Calculated properties

Ruddlesden-Popper Sr₂HfO₄ (I4/mmm) (pressure: 4 GPa) was studied in HSE06@PBE, where its calculated energy gap equals 5.50 eV.
Within PBEsol, TaNbCN (Cm) is found to have an enthalpy of formation of -0.83 eV/atom.
YB₄ (P4/mbm) was studied in LDA, where its enthalpy of formation equals -0.64 eV/atom. Measurements on it find a formation enthalpy of -261.7 kJ/mol (UB4 type, 298 K, reaction calorimetry with Pt).
Within HSE06@PBE, Ga₅AlP₄As₂ (Cm) is found to have a calculated energy gap of 2.10 eV.
Within r2SCAN, a 2D sheet of SnS (+3% in-plane biaxial strain) (remark: doubtful: it relaxed to a cell whose proportions differ from the given one's by over 8%) is found to have an ionization potential (IP) of 5.17 eV.
Within r2SCAN, WTiO₄ (Pmmm) (+1.5% biaxial strain parallel to (100)) is found to have a density of states within about 0.4 eV of the Fermi energy of 0.420 states/eV per atom, a strain-induced change in total energy of 6.070 meV/atom and a mean in-plane stress (negative in compression) of 6.070 GPa.
Within PBEsol, PtNiSi₂ (Pmc2₁) (+3.6% uniaxial deformation along [010], cell otherwise fixed) is found to have a density of states within about 0.2 eV of the Fermi energy of 0.289 states/eV per atom, a strain-induced change in total energy of 14.02 meV/atom and a stress along the uniaxial loading direction (positive for tension) of 8.798 GPa.
NaCl-type MgSe was studied in GW (G₀W₀@PBE), where its calculated energy gap equals 2.83 eV. When MgSe (zincblende, F-43m) is measured, the band gap is 4.0 eV.